Computed values

Ta2NbW2Mo4 (C2/m) by r2SCAN meta-GGA -> formation energy -0.14 eV per atom